We ran r²SCAN+SOC on AsS2 [C2] and found that its electronic band gap at the r2SCAN+SOC level is 1.86 eV.
When Ag2Cl8SrZr [P-1, no. 2] is calculated with r²SCAN+SOC, the electronic band gap at the r2SCAN+SOC level is 2.32 eV.
We ran r²SCAN+SOC on CsTl2SeF [P21/m] and found that its electronic band gap at the r2SCAN+SOC level is 1.17 eV.
We ran r²SCAN+SOC on Ba4Cl6O [P63mc, no. 186] and found that its electronic band gap at the r2SCAN+SOC level is 5.19 eV.